Computed values

Ir<sub>6</sub>TeS<sub>3</sub> (#146) was studied in DFT-r2SCAN, where its density equals 13.45 g/cm3, its avg. NN distance r<sub>NN</sub> equals 2.360 Å, its a-axis lattice constant equals 6.159 Å, its c lattice constant equals 15.53 Å, its average distance between Te and its 6 nearest neighbours equals 2.611 Å and its average distance between S and its 6 nearest neighbours equals 2.432 Å.
Au2Ag3Pd5Sn2 (Cm) was studied in DFT-PBEsol, where its density equals 12.49 g/cm3, its avg. NN distance r<sub>NN</sub> equals 2.787 Å, its a-axis lattice constant equals 6.004 Å, its lattice parameter b equals 9.192 Å, its c lattice constant equals 7.314 Å and its interaxial angle β in the conventional cell equals 101.8 °.
Within DFT-r2SCAN, AgAuC<sub>2</sub>N<sub>2</sub>S<sub>2</sub> (#9) is found to have a density of 4.633 g/cm3, an avg. NN distance r<sub>NN</sub> of 1.506 Å, an a-axis lattice constant of 8.666 Å, a lattice parameter b of 8.575 Å, a c lattice constant of 8.199 Å and an interaxial angle β in the conventional cell of 97.83 °.
Within r²SCAN+D3(BJ), Ga<sub>4</sub>SeS<sub>3</sub> (#8) is found to have a density of 4.230 g/cm3, an avg. NN distance r<sub>NN</sub> of 2.344 Å, an a-axis lattice constant of 15.82 Å, a lattice parameter b of 3.625 Å, a c lattice constant of 6.271 Å and an interaxial angle β in the conventional cell of 97.54 °.